When Y3In4 (R-3, no. 148) is calculated with r2SCAN, the lattice constant a is 14.08 Å and the lattice constant c is 6.400 Å.

When the TiVO4 (001) surface (Pmma, no. 51) (9.4 Å thick) is calculated with HISS (remark: doubtful), the electron affinity is 5.4 eV.

When the (100) surface of SnHgS2 (P-1) (11.2 Å film) is calculated with TM (remark: doubtful: it includes the strain energy of another functional's geometry), the surface energy is 0.3 J/m².

When the Sc3Pd2Cu (10-10) surface (P-3m1, no. 164) (11.9 Å thick) is calculated with HSE12, the calculated band gap is 0.0 eV.

When the (001) surface of TaRh2 (Cmcm) (3.9 Å film) is calculated with PBEsol, the density of states within about 0.2 eV of the Fermi level is 0.998 states/eV per atom.

We ran HSE06 on a neutral Al interstitial in CdAl2S3Se (P1, no. 1) (simulation box of 35 atoms) and found that its largest shift of a host atom is 0.583 Å.

When the B2CS (110) surface (I-42d, no. 122) (5.8 Å thick) is calculated with PBEsol, the ionization energy is 5.1 eV.

We ran MACE-MPA-0 (machine-learned potential) on Co3PtCu3 (R3m) (remark: without LO-TO splitting) and found that its highest zone-center phonon is 239 cm⁻¹.

When the PbO (001) surface (P2_12_12_1, no. 19) (13.0 Å thick) is calculated with HSE06, the electron affinity is 2.5 eV.

We ran optB88-vdW on the (110) surface of ZnSiSb2 (I-42d) (6.4 Å film) (remark: doubtful: it includes the strain energy of another functional's geometry) and found that its surface energy is 0.6 J/m².

We ran PBEsol on the KAs (001) surface (P2_12_12_1, no. 19) (11.5 Å thick) and found that its surface energy is 0.2 J/m².

We ran SevenNet-l3i5 (machine-learned potential) on Au2As2SeS (Pc, no. 7) (remark: doubtful: it includes the strain energy of another functional's geometry) and found that its formation energy is 0.0 eV per atom.